| Crystal | System | Method | Remark | Result |
|---|---|---|---|---|
| bare ruthenium(10-10) | reaction HfCl4 → HfCl3* + Cl* at a full inhibitor layer of (dimethylamino)trimethylsilane (bound by SiMe3(NMe2) → SiC5H14N* + ½ H2; 2.2 per nm²), 0.92 nm² supercell | r2SCAN+rVV10 | not checked against measurements; r2SCAN+rVV10's magnetism here may be an artefact | reaction energy before product desorption, relative to the separated reactants -2.20 eV |
| a-MoO3 surface (4.1 OH nm⁻²) representing the native oxide of molybdenum | reaction MoCl5 → MoCl4* + Cl* at a full inhibitor layer of bis(dimethylamino)dimethylsilane (bound by SiMe2(NMe2)2 + H* → SiC4H12N* + C2H7N; 2.0 per nm²), 1.46 nm² supercell | HSE06-D3(BJ)//r2SCAN+rVV10 | not checked against measurements; a product has no bond to the surface, and might desorb; a surface atom is drawn up, over an unknown barrier; its electronic state is in doubt; one patch of a glass that a learned potential made | reaction energy before product desorption, relative to the separated reactants -1.27 eV |
| amorphous HfO2 bearing 6.7 fluorine atoms per square nanometer | reaction MoO2Cl2 → MoO2Cl* + Cl* at a full inhibitor layer of (dimethylamino)trimethylsilane (bound by SiMe3(NMe2) + F* → C2H6N* + SiC3H9F; 2.5 per nm²), 1.19 nm² supercell | rev-vdW-DF2//r2SCAN+rVV10 | not checked against measurements; one patch of a glass that a learned potential made; the slab has a lower form | reaction energy before product desorption, relative to the separated reactants -0.83 eV |
| amorphous SiO2 film surface with an areal OH density of 4.1/nm² | reaction Mo(MeCp)(CO)2(NO) → Mo(MeCp)(CO)(NO)* + CO (Mo(MeCp)(CO)2(NO) = dicarbonyl(methylcyclopentadienyl)(nitrosyl)molybdenum) at a full inhibitor layer of acetic acid (bound by AcOH + OH* → C2H3O2* + H2O; 3.4 per nm²), 1.45 nm² supercell | HSE06-D3(BJ)//r2SCAN+rVV10 | not checked against measurements; one patch of a glass that a learned potential made; the slab has a lower form | reaction energy before product desorption, relative to the separated reactants 0.88 eV |
| bare W-terminated WC(0001) | reaction [C6H5N]H* + HfCl4 → [C6H5N]HfCl3* + HCl at a full inhibitor layer of aniline (bound by aniline → C6H6N* + ½ H2; 3.4 per nm²), 0.88 nm² supercell | r2SCAN+rVV10 | not checked against measurements; the layer has a lower form | reaction energy from the separated reactants to the separated products 0.78 eV |
| bare tungsten(110) | reaction [C6H6N]* + HfCp2Cl2 → Cl* + [C6H6N]Hf(C5H5)2Cl* (HfCp2Cl2 = dichlorobis(cyclopentadienyl)hafnium) at a full inhibitor layer of aniline (bound by aniline → C6H6N* + ½ H2; 2.7 per nm²), less one molecule per cell,, 1.48 nm² supercell | r2SCAN+rVV10 | not checked against measurements | reaction energy before product desorption, relative to the separated reactants -1.09 eV |
| bare copper(111) | reaction [C3H7O]* + HfCp(NMe2)3 → NMe2* + [C3H7O]Hf(C5H5)(NMe2)2 (HfCp(NMe2)3 = (cyclopentadienyl)tris(dimethylamido)hafnium) at a full inhibitor layer of isopropanol (bound by iPrOH → C3H7O* + ½ H2; 3.4 per nm²), 1.48 nm² supercell | r2SCAN+rVV10 | not checked against measurements | reaction energy before product desorption, relative to the separated reactants -0.76 eV; reaction energy from the separated reactants to the separated products 0.06 eV |
| native W oxide modelled as amorphous WO3 at an OH density of 4.1 nm⁻², after the reaction O-H* + MoO2Br2 → O-MoO2Br* + HBr | reaction MoO2Br* + H2 → (MoO2Br·H2)* (with its H-H bond parted), 1.46 nm² supercell | rev-vdW-DF2//r2SCAN+rVV10 | not checked against measurements; one patch of a glass that a learned potential made; the path was followed in a higher electronic state | reaction energy before product desorption, relative to the separated reactants 0.04 eV |